DFT results

## Y3PtAl3Ge2(10-10) surface (P-62m), 18.0 Å thick layer
HSE06 results
vacuum work function: 2.92 eV

## Sr2IrCu3Ga4 (P-4m2), neutral Ir interstitial, 30-atom cell, from the pure elements
r2SCAN results
E_form: 0.73 eV

## BaIrPdIn2 (Cmme), cadmium incorporated on the indium sublattice (Cd_In) (5-fold site), 1 out of 12
PBEsol results
substitution energy: 0.53 eV

## Ca3TeO6 (P21/c), As substituting for O (site 2 of 3), 1 in 24
MACE-MPA-0 (machine-learned potential) results
substitution energy: 6.30 eV